First-principles data

AFQMC on cohesion (with the RPA's size correction) gives β-Ag2CdI4 (#121) an atomisation energy per atom calculated with AFQMC of 2.30 eV per atom and a proportion of the cohesion energy arising from correlation effects of 45 %. HSE06 hybrid DFT predicts that GeBO3 (#8) has a computed minimum direct band gap of 6.60 eV. r²SCAN+U predicts that the (211) surface of Mn4B6O12Te (I-43m) has a γ_surf of 0.9 J m⁻². r2SCAN meta-GGA predicts that Ba3RuO5 (#65) has a computed Eg of 0.0 eV.